| formula | system | theory | remark | work function [eV] |
|---|---|---|---|---|
| SnTaSe2S2 | 2D sheet | DFT (PBE) | doubtful | 5.18 |
| NbSe2 (niobium diselenide) | 2D sheet, both in-plane lattice constants changed by +3.6% | SCAN | - | 5.75 |
| Hf2TiSe6 | sheet, -1% uniaxial strain along a shortest lattice vector | DFT (PBEsol) | - | 5.27 |
| MoHfSe4 | 2D sheet | DFT (PBEsol) | - | 5.66 |
| Ni2PClBr2 | 2D sheet, -3% in-plane uniaxial strain perpendicular to the shortest lattice vector | DFT (PBEsol) | doubtful | 5.51 |
| SnPbSe2Te | 2D sheet | DFT-LDA | doubtful | 6.01 |
| SnTi3Se8 | 2D sheet | DFT (PBE) | - | 5.34 |
| SnVS4 | 2D sheet | DFT-LDA | - | 6.03 |
| V2Te3S | 2D sheet | DFT (PBEsol) | doubtful | 4.87 |
| ZrSnSe3Te | sheet, -1.5% biaxial strain in its plane | PBE+SOC | doubtful | 5.24 |
| Zr2PtHfTe8 | 2D sheet | HSE03 | doubtful: this k-mesh is coarse for a metal | 4.64 |
| VMoS4 | 2D sheet, -1.6% in-plane uniaxial strain perpendicular to the shortest lattice vector | DFT (PBEsol) | - | 5.94 |
| CdGaAlS4 | 2D sheet, in the AlGaMgS4 lattice | HSE06 hybrid DFT | doubtful: this k-mesh is coarse for a metal | 6.92 |
| NiO | sheet, +2.4% uniaxial strain in its plane, at right angles to a shortest lattice vector, other dimensions held | RPBE | - | 4.47 |
| TaTiS2Te2 | 2D sheet, both in-plane lattice constants changed by +2% | DFT (PBEsol) | - | 4.77 |
| Zr2MoTiSe8 | sheet | WC | - | 5.17 |
| SnSeTe | sheet | HSE06 hybrid DFT | doubtful: this k-mesh is coarse for a metal | 5.56 |
| CrNbTe4 | sheet | HSE03 | doubtful: this k-mesh is coarse for a metal | 4.84 |
| GeIn2Te4 | sheet, +0.75% biaxial strain in its plane | WC | - | 5.04 |
| TiSeTe | 2D sheet, in the MoSeTe lattice | DFT (PBE) | doubtful | 4.68 |
| SnZrSe4 | 2D sheet, both in-plane lattice constants changed by +1.6% | DFT (PBE) | - | 5.89 |
| ReMo2WS8 | 2D sheet | optB86b-vdW | - | 4.45 |
| VHfS4 | 2D sheet, in the HfVSe4 lattice | DFT (PBE) | doubtful | 5.73 |
| GeSSe | sheet, -3% biaxial strain in its plane | DFT-LDA | doubtful | 5.51 |